DFT results

Calculations on Ni3PtGeSi3 in #6 (P = 6 GPa) with PBEsol yield a cell volume per atom of 12.6 A^3/atom.
With PBE+U, we obtain for SrCa3Mn4O12 in Pm a cell volume per atom of 11.1 A^3/atom.
Calculations on CuCoLa2Sb4 in #115 with PBE yield an electronic density of states near the Fermi level (within about 0.2 eV) of 0.670 states/eV per atom, a spin polarisation in the vicinity of the Fermi level of -34.23 % and a maximum atom-resolved spin moment of 0.833 μ_B.
Calculations on La2YAlO6 in P3m1 (on the lattice of La2YScO6) with PBE yield a calculated electronic band gap of 2.44 eV.
Calculations on MnTe in #194 (ε_biax = +3% in the (11-20) plane) with r2SCAN yield a magnetic moment per atom of 0.00 Bohr magnetons per atom.
Calculations on Ti2CaSrO6 in #63 with PBEsol yield a calculated electronic band gap of 2.08 eV.
With PBE, we obtain for MgZn5O6 in Cm (+3.6% uniaxial strain along [001], other dimensions held) a mean nearest-neighbour distance of 2.020 Å, a shortest O–neighbor distance in the first coordination shell of 2.005 Å and a first-shell O bond distance (max.) of 2.044 Å.
Calculations on Sc3Al2InN6 in Pmm2 with r2SCAN yield a cell parameter a of 3.089 Å, a unit-cell parameter b of 4.468 Å, a unit cell dimension c of 9.282 Å, a density ρ of 5.026 g/cc and a mean nearest-neighbour distance of 2.131 Å.
With PBE, we obtain for GdBa in #221 (ε_biax = -1% in the (001) plane) a mean carrier speed at the Fermi energy of 1.909 10⁵ m/s and a maximum atom-resolved spin moment of 7.111 μ_B.
Calculations on MgCdZn2S4 in P3m1 with PBE yield an elastic stiffness constant C13 of 39.01 GPa, an elastic stiffness constant C33 of 111.6 GPa and an elastic stiffness constant C44 of 20.22 GPa.
With PBE, we obtain for cubic SnBaO3 (remark: doubtful) a mh* (harmonic average over directions) of 0.995 m₀.
Calculations on FeCuOS in #129 with rev-vdW-DF2 yield a magnetic moment per atom of 0.99 Bohr magnetons per atom.